DFT results

## Sc2Ti2Sn2O (I4/mmm), (100) surface, 10.3 Å film
DFT-PBEsol results
specific surface energy: 1.5 J/m²

## PtAg$_3$ (No. 221), Lu$_{Pt}$, site fraction 1/8
DFT-r2SCAN results
reflectance (589 nm): 65.73 %
index of refraction at 589 nm: 1.789
Im(ñ) at 589 nm: 3.620
index of refraction at 193 nm: 1.149
Im(ñ) at 193 nm: 1.374

## AuBi (110) (No. 225), 10.3 Å thick
HISS+SOC results
DOS near E$_F$ (about ±0.2 eV): 0.450 states/eV per atom

## ZrSe$_2$I$_2$ (No. 2)
BEEF-vdW results
m$_h$* (harmonic average over directions): 1.392 mₑ

## ordered MgSiP$_{1.5}$As$_{0.5}$ (No. 5), S$_{P}$ (site 1 of 2), S doping level: 4.17%
DFT-HSE06 results
theoretical largest energy gap near the Fermi level: 1.863 eV
theoretical energy separation between the highest filled and lowest empty states: 0.000 eV

## BaTeSe$_2$ (No. 15)
DFT-PBEsol results
separation of the closest pair of atoms: 2.615 Å

## Al2BAs3 (I-4m2), Zn substituting for B, 1 in 5
DFT-HSE06 results
remark: doubtful: it includes the strain energy of another functional's geometry
energy of substitution: -1.3 eV

## BaH$_4$O$_2$Br$_2$ (No. 15)
DFT-r2SCAN results
ΔH$_f$: -1.6 eV atom⁻¹
experimental value: formation enthalpy = -1365 kJ/mol (monoclinic, 298 K)

## alpha-PbO2-type SnO$_2$ (No. 60), Au$_{Sn}$, Au doping level: 25%
DFT-PBEsol results
remark: doubtful: the moment doesn't fit the electron count, so bands are partly filled on this k-mesh
total magnetization of the cell: 0.516 μ_B
maximum local spin moment: 0.192 μ_B

## Ti$_8$C$_3$N$_2$ (No. 12)
GAM results
DOS near E$_F$ (about ±0.4 eV): 0.483 states/eV per atom

## NbPt2Pd6 (C2/m), (001) surface, 11.8 Å film
DFT-r2SCAN results
specific surface energy: 1.6 J/m²

## La2Ni2Ga (C2/c), Zn substituting for Ga, 1 in 6
DFT-r2SCAN results
unit-cell parameter a: 9.519 Å
b: 5.559 Å
lattice constant c: 8.003 Å
average bond length at the dopant site (4 nearest neighbors): 2.611 Å
ΔV/V (per-atom volumes): -0.045 %

## MgZn$_2$Te$_3$ (110) (No. 20), 17.7 Å thick
DFT-r2SCAN results
electron affinity: 3.6 eV

## ordered Ga$_{0.2}$Al$_{0.8}$P$_{0.8}$As$_{0.2}$ (100) (No. 44), 5.8 Å thick
DFT-PBEsol results
specific surface energy: 1.0 J/m²

## Ta$_2$Si (No. 140), In$_{Si}$, site fraction 1/8
DFT-r2SCAN results
DOS near E$_F$ (about ±0.4 eV): 0.555 states/eV per atom

## HNiOF (No. 160), Pd$_{Ni}$, site fraction 1/7
mTASK results
total magnetization of the cell: 14 μ_B
maximum local spin moment: 1.766 μ_B

## stannite-type Cu$_2$HgSnSe$_4$, Bi$_{Sn}$, site fraction 1/5
N12 results
remark: doubtful
energy of substitution: 0.9 eV

## Mg$_2$ScZn (No. 99)
MACE-MPA-0 (machine-learned potential) results
ΔH$_f$: -0.1 eV atom⁻¹

## ordered Rb$_{0.5}$K$_{0.5}$SbS$_2$ (100) (No. 5), 7.6 Å thick
TASK results
electron affinity: 1.5 eV

## BaSrOsRhO$_6$ (No. 146)
OFR2 results
DOS near E$_F$ (about ±0.4 eV): 0.302 states/eV per atom
spin polarization ratio near the Fermi energy: 28.48 %
maximum local spin moment: 1.664 μ_B
excess enthalpy over a mechanical mixture of R$\bar{3}$ Sr$_2$OsRhO$_6$ and R$\bar{3}$ Ba$_2$OsRhO$_6$: 8.905 meV/atom

## W2RhAl5 (P4/mmm), neutral Al vacancy (next to 8 Al and 4 W), 32-atom cell
DFT-PBEsol results
DOS near E$_F$ (about ±0.4 eV): 0.684 states/eV per atom

## Ti$_6$Ga$_2$P (No. 189), In$_{Ga}$, site fraction 1/6
DFT-HSE06 results
DOS near E$_F$ (about ±0.4 eV): 0.610 states/eV per atom

## Pt$_2$PdSe$_6$ (No. 162)
MS0 results
remark: doubtful: it includes the strain energy of another functional's geometry
ΔH$_f$: -0.4 eV atom⁻¹

## LuAl$_3$C$_3$ (No. 194)
DFT-r2SCAN results
theoretical largest energy gap near the Fermi level: 0.281 eV
theoretical energy separation between the highest filled and lowest empty states: 0.281 eV

## NiAl$_{12}$ (001) (No. 204), 3.7 Å thick
DFT-PBEsol results
specific surface energy: 1.1 J/m²

## RuGa$_2$ (No. 70), Zn$_{Ga}$, site fraction 1/32
DFT-r2SCAN results
unit-cell parameter a: 4.714 Å
b: 8.175 Å
lattice constant c: 8.710 Å
average bond length at the dopant site (10 nearest neighbors): 2.656 Å
ΔV/V (per-atom volumes): -0.092 %

## IrCo$_4$ (No. 139), H$_{i}$ (q = 0), cell size N$_{atoms}$ = 25
DFT-r2SCAN results
DOS near E$_F$ (about ±0.4 eV): 0.963 states/eV per atom
spin polarization ratio near the Fermi energy: -51.91 %
total magnetization of the cell: 39.2 μ_B
maximum local spin moment: 1.916 μ_B

## TlGeVCl$_6$ (No. 149), neutral interstitial vanadium, cell size N$_{atoms}$ = 27
DFT-HSE06 results
theoretical largest energy gap near the Fermi level: 2.270 eV
theoretical energy separation between the highest filled and lowest empty states: 0.252 eV
total magnetization of the cell: 11 μ_B
maximum local spin moment: 2.567 μ_B

## Ta$_3$B$_2$ (No. 127), Te$_{B}$, site fraction 1/12
DFT (LDA) results
remark: doubtful: it includes the strain energy of another functional's geometry
energy of substitution: 4.9 eV

## LaCu$_6$Si$_2$ (No. 123), Sb$_{Si}$, Sb doping level: 25%
DFT-r2SCAN results
unit-cell parameter a: 4.190 Å
lattice constant c: 7.834 Å
average bond length at the dopant site (6 nearest neighbors): 2.624 Å
ΔV/V (per-atom volumes): 4.613 %

## Ti3In2Se6 (C2/m), (010) surface, 5.3 Å film
DFT-r2SCAN results
mean nearest-neighbor separation: 2.572 Å
film thickness measured between the outermost atomic centers: 4.208 Å
separation of the closest pair of atoms: 2.407 Å

## MgZrO$_3$ (11$\bar{2}$0) (No. 148), 10.7 Å thick
DFT-HSE06 results
valence band maximum below the vacuum level: 7.3 eV